crystal; space group; system; method; shortest interatomic distance to Ru in the bulk crystal [angstrom]; net charge on the ruthenium atom from Löwdin population analysis, in the bulk [e]
Ta; Im-3m, No. 229; Ru substituting for Ta at a ⟨100⟩ edge dislocation, b = ⟨100⟩, ξ ∥ ⟨011⟩, (011) glide plane, defect repeated periodically every 9.3 Å along the line; GGA-PBEsol; 2.78; 0.18